Computed values

| Compound | Symmetry | Case | Functional | Remark | Result |
|---|---|---|---|---|---|
| C1 La1 Mo2 Sn2 | P4/mmm, no. 123 | - | PET-OMAD-S (machine-learned potential) | - | heat of formation -0.22 eV/atom |
| K2 S4 Si1 Zn1 | I-4, no. 82 | - | DFT (r2SCAN) | - | min. optical phonon freq. at Γ (imag. as negative) 68.43 cm⁻¹; one-third of the trace of the high-frequency dielectric tensor 4.075; n_avg (long-wavelength limit, mean over directions) 2.019; birefringence (ne − no) -0.075 |
| Mn1 Pd5 | Cmmm, no. 65 | - | DFT (r2SCAN) | - | DOS near EF (about ±0.2 eV) 0.738 states/eV per atom; spin polarization around the Fermi energy -26.92 %; largest atomic spin magnetic moment 4.268 μ_B |
| Ti2InAl | I-4m2 | - | MACE-MPA-0 (machine-learned potential) | - | C44 60.29 GPa; Hill-averaged Poisson ratio 0.279 |
| PtPd2In | P4/mmm | - | rev-vdW-DF2 | - | Debye temperature (elastic) 265.5 K |
| Br2 Ca1 Zn1 | R-3m, no. 166 | same cell size and shape as CaHgBr2 | AM05 | - | calculated band gap 2.43 eV |
| Al1 Au1 Cs2 H6 | Cm, no. 8 | same cell size and shape as Cs2AuGaH6 | DFT (r2SCAN) | without LO-TO splitting | highest-frequency Γ mode without LO–TO splitting 2086 cm⁻¹ |
| SrCaSc4O8 | F-43m | - | hybrid DFT (HSE06) | - | V/N 13.7 Å³/atom |
| Mg2S3O | P21 | - | DFT-PBEsol | - | one-third of the trace of the high-frequency dielectric tensor 6.052; n_avg (long-wavelength limit, mean over directions) 2.460 |
| Ag1 Lu1 S1 Se1 | R-3m, no. 166 | biaxially strained by +3% in the (11-20) plane, cell otherwise fixed | DFT-PBEsol | without LO-TO splitting | highest-frequency Γ mode without LO–TO splitting 280 cm⁻¹ |
| WFeCoSi | F-43m | - | BEEF-vdW | - | magnetization M 0.66 μ_B/atom |
| Ga1 Ni2 Zr3 | P4/mmm, no. 123 | - | PET-OMat-S (machine-learned potential) | - | C44 37.67 GPa; Hill-averaged Poisson ratio 0.379; polycrystalline longitudinal sound velocity 4.660 km s⁻¹; aggregate shear-wave velocity VS 2.054 km s⁻¹; Debye temperature (elastic) 267.0 K |
| Rb4MgP2 | R-3m | on the lattice of Rb4CdP2 | HSEsol | - | calculated smallest direct gap 1.226 eV |
| Fe3 Ge1 | Pm-3m, no. 221 | - | DFT-PBEsol | - | min. optical phonon freq. at Γ (imag. as negative) 173.9 cm⁻¹ |
| Au1 Ni1 Pt4 | P4/mmm, no. 123 | - | r2SCAN-L | - | magnetization M 0.32 μ_B/atom |
| Cs4Na2PAs | P-6m2 | - | hybrid DFT (HSE06) | doubtful: it relaxed to a cell whose proportions differ from the given one's by over 8% | calculated smallest direct gap 0.764 eV |
| In1 Pd3 | Pm-3m, no. 221 | +0.75% (111) biaxial strain | DFT (LDA) | - | V/N 15.3 Å³/atom |
| Ag1 Ga1 S1 Te1 | I212121, no. 24 | - | r2SCAN-L | doubtful: it includes the strain energy of another functional's geometry | heat of formation -0.44 eV/atom |
| Bi2 Ca1 Ga2 O7 | R32, no. 155 | - | DFT (r2SCAN) | - | calculated smallest direct gap 3.693 eV |
| Ge1 N4 Sc2 Zn1 | I-4, no. 82 | same cell size and shape as ZnSc2SnN4 | mBJ | - | calculated smallest direct gap 3.721 eV |
| Au1 Ca2 Pd1 | Immm, no. 71 | - | OFR2 | - | DOS near EF (about ±0.4 eV) 0.442 states/eV per atom |
| Pd2RhAl | P4/mmm | - | hybrid DFT (HSE06) | - | Debye temperature (elastic) 349.2 K |
| Pt5Cd | P4/mmm | - | DFT-PBEsol | - | DOS near EF (about ±0.2 eV) 1.282 states/eV per atom; modulus of rigidity (Hill average) 62.22 GPa; E_VRH 171.8 GPa; C11 349.8 GPa; C12 159.8 GPa; C13 208.4 GPa |
| Fe2InGe | Fm-3m | - | DFT (r2SCAN) | not the ground state | DOS near EF (about ±0.2 eV) 0.937 states/eV per atom; mean Fermi velocity ⟨vF⟩ 2.970 10⁵ m/s; spin polarization around the Fermi energy -72.86 %; largest atomic spin magnetic moment 2.411 μ_B |
| Mg2SnZnO4 | Pmm2 | - | rVV10 | - | heat of formation -1.98 eV/atom |
| Au1 Pt1 Zn1 | I4mm, no. 107 | - | SCAN | - | heat of formation -0.33 eV/atom |
| CsICl6 | R-3m | - | DFT-PBEsol | without LO-TO splitting | highest-frequency Γ mode without LO–TO splitting 279 cm⁻¹ |
| Hf3GeC | Cmcm | - | DFT-PBEsol | - | bulk modulus K 168 GPa |
| Al1 In1 S3 | R3c, no. 161 | - | DFT (r2SCAN) | without LO-TO splitting | highest-frequency Γ mode without LO–TO splitting 369 cm⁻¹ |
| Ba3Lu2O7 | I4/mmm | +2% biaxial strain in the (110) plane, other dimensions held | r2SCAN+D3(BJ)-ATM | - | DOS near EF (about ±0.4 eV) 0.964 states/eV per atom; strain energy per atom 10.08 meV atom⁻¹; average in-plane normal stress (+ tensile, − compressive) 4.355 GPa |
| Cd1 Mg1 Mn4 Te6 | P3m1, no. 156 | - | DFT-PBEsol | not the ground state | heat of formation -0.10 eV/atom |
| Au2 Cu1 Ta1 | P4/mmm, no. 123 | - | PET-OMat-S (machine-learned potential) | - | modulus of rigidity (Hill average) 46.14 GPa; E_VRH 125.9 GPa; C11 200.1 GPa; C12 124.7 GPa; C13 140.3 GPa; C33 176.0 GPa |